(11-20) LiNa3S4 surface in P-6m2, #187, 4.3 Å slab by LDA -> ionization energy 3.94 eV
boron phosphide (BP), (110) film, slab thickness of about 11 Å by PBE -> ionization energy 5.56 eV
Sb4Se3Te3 in Pm, sheet, 2 layers by r2SCAN+D3(BJ) -> cleavage energy 0.33 J/m2
NaCl-type protactinium nitride, H_i[0] defect, supercell of 32 atoms by PBEsol -> density of states within about 0.4 eV of the Fermi level 0.872 states/eV per atom